Calculated properties

With r²SCAN+rVV10, we obtain for a neutral Pb vacancy in Pb6Se5 (space group C2/m) a vacancy-induced change in total magnetic moment of 0.00 Bohr magnetons.